Simulation summary

Nb$_6$TaC$_3$N$_4$ [Cm, monoclinic], point defect O$_{N}$ (site 4 of 4), site fraction 1/12 by DFT (PBEsol) → near-Fermi-level density of states (DOS, window half-width ≈ 0.4 eV) 0.445 states/eV per atom
InB$_4$Sb$_5$ [Cm, monoclinic], point defect Ge$_{B}$ (site 2 of 2), site fraction 1/12 by HSE06 hybrid DFT → near-Fermi-level density of states (DOS, window half-width ≈ 0.4 eV) 0.121 states/eV per atom